{"compound": "MnRhTe", "system": "(110) thin film, about 11 Å thick (on the ordered crystal's own axes)", "method": "GGA-PBEsol", "DOS within ~0.2 eV of EF [states/eV per atom]": 0.448, "spin polarisation in the vicinity of the Fermi level [%]": 91.27, "maximum spin magnetic moment on a single atom [Bohr magnetons]": 3.908}
{"compound": "monoclinic V2Ti2O7(010) slab", "space_group": "C2/m, no. 12", "system": "4.3 Å film", "method": "r²SCAN", "surface energy [J/m2]": 1.2}
{"compound": "SbTeBr", "space_group": "P3m1", "system": "S substituting for Te, 1 in 9", "method": "r2SCAN+rVV10", "remark": "doubtful: it includes the strain energy of another functional's geometry", "substitutional energy [eV]": -0.1}
{"compound": "tetragonal Ti2V2GeSi", "space_group": "P4mm, no. 99", "method": "GGA-PBEsol", "DOS within ~0.4 eV of EF [states/eV per atom]": 0.581}
{"compound": "Y2NiN2", "space_group": "I4/mmm", "method": "r²SCAN", "formation energy from the elements [eV/atom]": -1.5}
{"compound": "monoclinic FeTa2S6", "space_group": "C2/m, no. 12", "system": "2D sheet, 2 layers", "method": "r2SCAN+rVV10", "computed bandgap energy [eV]": 0.0}
{"compound": "monoclinic Zr3N2", "space_group": "C2/m, no. 12", "system": "hafnium substituting for zirconium (Hf_{Zr}) (site 1 of 2), 1 in 21", "method": "r²SCAN", "length of lattice vector a [Å]": 5.569, "lattice parameter b [Å]": 9.910, "unit-cell parameter c [Å]": 3.273, "average distance from the dopant site to its 4 nearest neighbors [Å]": 2.268, "change in average atomic volume [%]": -0.248}
{"compound": "chalcopyrite MgSiAs2", "space_group": "I-42d", "system": "Lu substituting for Mg, 1 in 16", "method": "optB88-vdW", "remark": "doubtful: it includes the strain energy of another functional's geometry", "substitutional energy [eV]": 0.8}